Simulation summary

Calculations on triclinic Sn3Ga3Au2CuZr3 (space group No. 2) (-3% biaxial strain in the (010) plane) with HSE06 hybrid DFT yield an average DOS within approximately ±0.4 eV of the Fermi level of 0.316 states/eV per atom, an E(ε) − E(0) of 18.35 meV/atom and an average in-plane normal stress (+ tensile, − compressive) of -5.317 GPa.
With HSE06 hybrid DFT, we obtain for Hf3ScTi4Sb4 (space group I4mm) an average DOS within approximately ±0.4 eV of the Fermi level of 0.463 states/eV per atom.
Calculations on tetragonal tantalum cobalt silicide (Ta8Co3Si) (space group No. 89) with DFT-LDA yield an average DOS within approximately ±0.4 eV of the Fermi level of 0.925 states/eV per atom.
Calculations on tetragonal tantalum nickel germanide (TaNi2Ge3) (space group No. 123) with SCAN+rVV10 yield an average DOS within approximately ±0.4 eV of the Fermi level of 0.516 states/eV per atom.
Calculations on monoclinic SrGe2P2 (space group No. 12) with DFT-LDA yield an average DOS within approximately ±0.4 eV of the Fermi level of 0.095 states/eV per atom.
With rVV10, we obtain for 3R-TaSe2 an average DOS within approximately ±0.4 eV of the Fermi level of 0.679 states/eV per atom.
With rev-vdW-DF2, we obtain for monoclinic cadmium tin selenide (CdSnSe2) (space group No. 12) an average DOS within approximately ±0.4 eV of the Fermi level of 0.184 states/eV per atom.
With HSE06 hybrid DFT, we obtain for trigonal In6N3PAs2 (space group No. 157) (at 4 GPa) an average DOS within approximately ±0.4 eV of the Fermi level of 0.095 states/eV per atom.